DFT results

compound & case & functional & remark & result \\
\hline
Zn/Sn co-doped rocksalt GaN with 8.33% Zn and 8.33% Sn on the cation sites & unstressed, disorder represented by a single Ga$_{40}$Zn$_4$Sn$_4$N$_{48}$ quasirandom cell & HSE06 on r2SCAN+rVV10 geometries & this method missed its lab check & calculated band gap (counting any defect levels) 1.9 eV \\
perovskite (SrTiO$_3$)_8 containing 1 substitutional Pb at Sr positions & stress-free, space group R3 & DD-PBE0 on r2SCAN+rVV10 geometries & not checked against measurements & calculated band gap 3.5 eV \\